First-principles data

When Nb2V3Ga (R-3m, no. 166) is calculated with DFT-r2SCAN, the shear modulus of elasticity is 69.2 GPa, the Young modulus is 185 GPa, the Poisson's ratio is 0.33, the theoretical density is 7.51 g/cc, the bulk modulus is 185 GPa and the elastic anisotropy (universal index) is 0.54. When In3Al5O12 (Ia-3d, no. 230) is calculated with r2SCAN shifted to the HSE06 gap, the lowest photon energy with direct absorption coefficient α_dir ≥ 10 μm⁻¹ is 5.23 eV, the direct-transition absorption coefficient α(589 nm) is 0.00 per μm and the ideal solar cell efficiency for a 0.5 μm thick absorber with direct absorption only is 0.0 %. When Ni8GaB2 (C2/m, no. 12) is calculated with DFT-r2SCAN, the second-order elastic constant C11 is 339 GPa, the second-order elastic constant C12 is 148 GPa, the second-order elastic constant C13 is 178 GPa, the second-order elastic constant C22 is 386 GPa, the second-order elastic constant C23 is 150 GPa and the second-order elastic constant C33 is 325 GPa. When La2Sc4Ge3O2 (I4/mmm, no. 139) is calculated with DFT-r2SCAN, the unscreened Drude plasma energy is 1.94 eV, the smallest principal Drude plasma energy ħω_p is 1.26 eV, the lowest bulk plasmon energy is 14.30 eV, the total solar absorptance of an opaque surface is 58 %, the visible light transmission (VLT) through a 10 nm film is 33 % and the hyperbolic spectral bandwidth Δ(ħω) is 0.00 eV. When scheelite-type silver pertechnetate (I41/a, no. 88) is calculated with DFT-r2SCAN, the average electron effective mass is 1.40 m₀. We ran DFT-r2SCAN on YPtAl3 (Pnma, no. 62) and found that its principal EFG component Vzz at the Y site is 4.50 ×10²¹ V/m² and its ηQ(Y) is 0.56. When Cu3Ag (P4/mmm, no. 123) is calculated with DFT-r2SCAN, the Cu 3d partial density of states at the Fermi level per eV per Cu atom is 0.093 and the Ag 4d partial density of states at the Fermi level per eV per Ag atom is 0.050. When BaNi2Cu3 (Cmcm, no. 63) is calculated with DFT-r2SCAN, the interband imaginary permittivity ε″ at 3 eV is 11 and the interband imaginary permittivity ε″ at 5 eV is 5.5. We ran DFT-r2SCAN on TbPdAl (P-62m) and found that its volume per atom is 20 Å³/atom. We ran DFT-r2SCAN on BaAgF5 (C2/c) and found that its principal EFG component Vzz at the Ag site is -29.5 ×10²¹ V/m², its ηQ(Ag) is 0.04, its principal EFG component Vzz at the Ba site is -9.22 ×10²¹ V/m², its ηQ(Ba) is 0.59, its Ba NQCC (absolute value) is 52.6 MHz and its position of the highest-frequency peak in the barium NQR spectrum is 27.8 MHz. When NiRhPtGa (I-4m2, no. 119) is calculated with DFT-r2SCAN, the site-resolved magnetic moment (Ni) is 0.99 Bohr magnetons, the site-resolved magnetic moment (Rh) is 0.41 Bohr magnetons and the site-resolved magnetic moment (Pt) is 0.17 Bohr magnetons. We ran DFT-r2SCAN on Zr4GeC2Sb (P-6m2, no. 187) and found that its second-order elastic constant C11 is 210 GPa, its second-order elastic constant C12 is 111 GPa, its second-order elastic constant C13 is 108 GPa, its second-order elastic constant C33 is 250 GPa and its second-order elastic constant C44 is 106 GPa. When Sc6RuGa2 (P-62m, no. 189) is calculated with DFT-r2SCAN, the dNN(Sc–Ru) is 2.66 Å and the dNN(Sc–Ga) is 2.91 Å. We ran DFT-r2SCAN on ZrTiCSb (P-6m2) and found that its dNN(Ti–C) is 2.20 Å, its dNN(Zr–C) is 2.31 Å, its dNN(Ti–Sb) is 2.88 Å and its dNN(Zr–Sb) is 3.03 Å. We ran DFT-r2SCAN on Cu2BeSiSe4 (I-42m, no. 121) and found that its density-of-states mass of conduction electrons is 0.67 m₀, its effective density of states for electrons at T = 300 K is 1.4e+19 cm⁻³, its energy separation to the next conduction band is 0.54 eV, its effective mass (holes) is 0.65 m₀, its effective hole mass for density of states calculations is 1.4 m₀ and its effective density of states in the valence band at 300 K is 4.2e+19 cm⁻³. When Y4C2BiSb (P-6m2, no. 187) is calculated with DFT-r2SCAN, the Y 4d partial density of states at the Fermi level per eV per Y atom is 0.37, the C 2p partial density of states at the Fermi level per eV per C atom is 0.018, the Bi 6s partial density of states at the Fermi level per eV per Bi atom is 0.010, the Bi 6p partial density of states at the Fermi level per eV per Bi atom is 0.36, the Sb 5s partial density of states at the Fermi level per eV per Sb atom is 0.008 and the Sb 5p partial density of states at the Fermi level per eV per Sb atom is 0.37. We ran DFT-r2SCAN on BaSr2Cu (Pnna, no. 52) and found that its saturation magnetisation μ_0M_s is 0.010 T and its electron spin polarisation at εF is -4 %. When La3Ag4Si2 (C2/m, no. 12) is calculated with DFT-r2SCAN, the formation enthalpy is -0.5 eV per atom. When BaVS3 (Cc) is calculated with r2SCAN shifted to the HSE06 gap, the calculated onset–gap separation (E_onset − E_gap) is 0.09 eV, the lowest photon energy with direct absorption coefficient α_dir ≥ 10 μm⁻¹ is 2.31 eV, the direct-transition absorption coefficient α(589 nm) is 0.12 per μm and the ideal solar cell efficiency for a 0.5 μm thick absorber with direct absorption only is 18.5 %. We ran r2SCAN shifted to the HSE06 gap on Li3Cr2TiS6 (C2/m, no. 12) and found that its static index of refraction (electronic only) is 2.72, its electronic dielectric constant is 7.41, its refractive index n (λ = 589 nm) is 3.21, its long-wavelength birefringence is 0.524, its Δn(589 nm) is 0.904 and its lowest photon energy with direct absorption coefficient α_dir ≥ 1 μm⁻¹ is 1.92 eV. When ZrCrAl (Imma, no. 74) is calculated with DFT-r2SCAN, the electronic DOS at the Fermi energy is 0.58 per eV per atom. When Zr2GaSb3 (P-4m2, no. 115) is calculated with DFT-r2SCAN, the volume per atom is 23 Å³/atom. We ran DFT-HSE06 on SrZnTeO5 (C2/c, no. 15) and found that its calculated direct band gap is 3.66 eV, its calculated band gap with SOC is 3.66 eV and its calculated spin-orbit-corrected direct band-gap energy is 3.66 eV. When LiPd4HgP (P4/mmm, no. 123) is calculated with DFT-r2SCAN, the Pd 4d partial density of states at the Fermi level per eV per Pd atom is 0.15, the Hg 5d partial density of states at the Fermi level per eV per Hg atom is 0.018 and the P 3p partial density of states at the Fermi level per eV per P atom is 0.41. When CuRu3O12 (R3c, no. 161) is calculated with r2SCAN+U, the dNN(Ru–O) is 1.68 Å and the dNN(Cu–O) is 2.04 Å. When V3ICl7 (P3m1, no. 156) is calculated with r2SCAN+U+rVV10, the principal EFG component Vzz at the V site is -5.72 ×10²¹ V/m², the ηQ(V) is 0.03, the V NQCC (absolute value) is 7.19 MHz, the position of the highest-frequency peak in the vanadium NQR spectrum is 1.54 MHz, the principal EFG component Vzz at the I site is 6.59 ×10²¹ V/m² and the ηQ(I) is 0.34. When TbDyAg2O4 (P-3m1, no. 164) is calculated with r2SCAN shifted to the HSE06 gap (remark: 4f levels left out), the lowest photon energy with direct absorption coefficient α_dir ≥ 1 μm⁻¹ is 4.64 eV, the calculated onset–gap separation (E_onset − E_gap) is 0.86 eV, the lowest photon energy with direct absorption coefficient α_dir ≥ 10 μm⁻¹ is 4.71 eV, the direct-transition absorption coefficient α(589 nm) is 0.00 per μm and the ideal solar cell efficiency for a 0.5 μm thick absorber with direct absorption only is 0.0 %. When LaPd6B (R-3m, no. 166) is calculated with DFT-r2SCAN, the B 2p PDOS per atom integrated over occupied states is 2.3 and the B 2p-band center vs. EF (occupied states) is -4.75 eV. When Ti6TaRh5 (Immm) is calculated with DFT-r2SCAN, the real permittivity ε′ at 633 nm is -7.9 and the optical dielectric constant (imaginary part, 633 nm) is 30. We ran r2SCAN+rVV10 on C4H12FeN10S4 (P-1) and found that its H 1s PDOS per atom integrated over occupied states is 0.4, its centroid of the occupied H 1s PDOS (E_VBM = 0) is -8.73 eV, its S 3p PDOS per atom integrated over occupied states is 4.3 and its centroid of the occupied S 3p PDOS (E_VBM = 0) is -3.40 eV. When HfRu4Sn3 (I4/mmm, no. 139) is calculated with DFT-r2SCAN, the interband imaginary permittivity ε″ at 0.5 eV is 33, the interband imaginary permittivity ε″ at 0.75 eV is 26, the interband imaginary permittivity ε″ at 1 eV is 17, the interband imaginary permittivity ε″ at 1.25 eV is 14, the interband imaginary permittivity ε″ at 1.5 eV is 15 and the interband imaginary permittivity ε″ at 2 eV is 18. When Y5In2Sn (I4/mcm, no. 140) is calculated with DFT-r2SCAN, the saturation magnetisation μ_0M_s is 0.053 T and the electron spin polarisation at εF is 66 %.